Calculated properties

Calculations on rhombohedral Al9 Ba1 Sr4 [R-3m, no. 166] with PBE+D3 (remark: doubtful: it includes the strain energy of another functional's geometry) yield a mixing energy relative to Sr5Al9 and Ba5Al9 in the R-3m structure of -6.687 meV/atom.
With PBE+D3, we obtain for rhombohedral Al9 Ba4 Sr1 [R3m, no. 160] (remark: doubtful: it includes the strain energy of another functional's geometry) a mixing energy relative to Sr5Al9 and Ba5Al9 in the R-3m structure of -3.258 meV/atom.